First-principles data

formula	symmetry	case	theory	remark	computed band-gap energy [eV]
SiSn	Pmna	(100) slab, 4.2-Å-thick slab passivated with hydrogen	LDA	-	1.74
CoMnS3	P21/m	(010) slab, film thickness 11.4 Å	PBEsol	doubtful	0.00
CFeGe2MnSc2	Cm	(010) slab, film thickness 3.7 Å	PBEsol+DMFT	-	0.00
Ra2PdO3	Immm	(001) surface, 13.5 Å film	HSE06	-	1.59
Se4TeV	C2/m	two-dimensional crystal, layer number N = 1	rVV10	-	0.00
MgBe3Cd2Se6	P1	-	SCAN	-	2.53
Ca3H2Pb	Cmcm	-	LDA	doubtful: the gap is so narrow that the bands may be crossed or inverted	0.03
Pd4S3Se2Te3	P1	-	HISS	-	0.00
Ca3Ga4Si2	C2/m	-	HSE06	-	0.00
iron thiochromite	C2/m	-	HSEsol	-	0.00
Mn2Zn5	C2/c	(100) slab, film thickness 11.7 Å	HSE06	not the ground state	0.00
AgBr2Cs	-	(100)-cut slab, around 10 Å in thickness	vdW-DF3-opt1	-	2.13